{"formula": "C2 Nb1 Ti2", "sg": "C2/c, monoclinic", "case": "dilute P impurity", "xc": "r2SCAN", "heat of solution of P on C's site [eV]": -0.86, "heat of solution of P on C's site at saturation [eV]": 2.14, "change of volume by one atom of P on C's site [Å³]": 9.8}
{"formula": "Mg1 N4 Ti3", "sg": "Cmmm, orthorhombic", "case": "(201) slab", "xc": "RPBE", "adsorption energy of whole H2O in RPBE [eV]": -0.35}
{"formula": "Ba1 Ga1 N1", "sg": "P4/nmm, tetragonal", "xc": "r2SCAN", "density [g/cm³]": 5.54, "energy above competing phases [meV/atom]": 96, "cohesive energy [eV/atom]": 3.80, "states at Fermi level [per eV per atom]": 0.28}
{"formula": "Ag8Zn4MnSc3F28", "sg": "Pm", "xc": "r2SCAN", "remark": "the magnetic order is undecided", "largest atomic moment [μB]": 3.26, "magnetisation [T]": 0.08, "lead of parallel spins over the best other order [meV per magnetic atom]": 0.0}
{"formula": "CuMg2InSe4", "sg": "Cm", "case": "(010) surface", "xc": "RPBE", "adsorption energy of H by RPBE [eV]": 0.61}
{"formula": "Al2 Ge1 N4 Zn1", "sg": "Pmn21, orthorhombic", "xc": "r2SCAN", "shear modulus [GPa]": 117, "Young's modulus [GPa]": 294}
{"formula": "Ba1 K3 Nb4 O12", "sg": "Im-3m, cubic", "xc": "r2SCAN", "bulk modulus [GPa]": 193}
{"formula": "Eu1 Zn5", "sg": "P6/mmm, hexagonal", "xc": "r²SCAN+rVV10", "magnetic moment [μB/atom]": 0.0}